formula; space group; case; theory; remark; energy of formation [eV per atom]; expt.
SnCd2STe2; P-3m1; -; GGA-PBEsol; -; -0.32; -
arsenic(II) sulfide; #225; -; PET-OMat-S (machine-learned potential); doubtful: it includes the strain energy of another functional's geometry; 0.25; AsS (realgar, P21/c): formation enthalpy -30.9 kJ/mol, or -0.16 eV/atom (298.15 K)
MgCd7S7Se; #160; -; HSE06 hybrid DFT; doubtful: it includes the strain energy of another functional's geometry; -0.83; -
Pt9Fe7; #139; -; GGA-PBEsol; not the ground state; -0.10; -
C16H24I4CuN2; C2; -; r2SCAN meta-GGA; doubtful: it includes the strain energy of another functional's geometry; -0.20; -
Ga2B4N5P; #156; -; rev-vdW-DF2; -; -0.48; -
copper gallium ditelluride; #6; -; HSE06+D3(BJ); doubtful: it includes the strain energy of another functional's geometry; -0.21; CuGaTe2 (I-42d): formation enthalpy -168.2 kJ/mol
NbW2Ge2; #127; -; r2SCAN meta-GGA; -; 0.18; -
TiCu2Al; P4/mmm; -; RPA@PBEsol; doubtful: it includes the strain energy of another functional's geometry; -0.20; -
Ag3Co3Ru2; #25; -; HSE06 hybrid DFT; doubtful: it includes the strain energy of another functional's geometry; 0.33; -
HfTi3CN3; #123; -; OFR2; doubtful: it includes the strain energy of another functional's geometry; -1.74; -
ordered InAs0.5Sb0.5; #129; started as Pmmn; r2SCAN meta-GGA; -; -0.06; -
MgGa6Al; P4/mmm; -; HSE06 hybrid DFT; -; 0.00; -
Al3PdY4; #25; -; DFT-LDA; doubtful: it includes the strain energy of another functional's geometry; -0.52; -
Zn2Nb3; #139; -; DFT-LDA; doubtful: it includes the strain energy of another functional's geometry; 0.09; -
ordered GaSb0.25As0.75; #8; -; HSE06 hybrid DFT; -; -0.37; -
Zr4N3O; #65; -; SevenNet-l3i5 (machine-learned potential); -; -1.89; -
PdSBr; #12; -; DFT-LDA; doubtful: it includes the strain energy of another functional's geometry; -0.49; -
HgGeTeO6; P312; -; GGA-PBEsol; -; -1.17; -
BiBa5PO2; #8; -; GGA-PBEsol; -; -1.70; -
Pt3Pd4Ge4; P3m1; -; AM05; doubtful: it includes the strain energy of another functional's geometry; -0.32; -
Al2CrNb3Ge2; #156; -; GGA-PBEsol; not the ground state; -0.08; -
C20H10Br8O4; #2; -; SevenNet-l3i5+D3(BJ) (machine-learned potential); doubtful: it relaxed to a cell whose proportions differ from the given one's by over 8%; -0.18; -
barium pyroarsenate; #12; -; MACE-MPA-0 (machine-learned potential); -; -2.16; -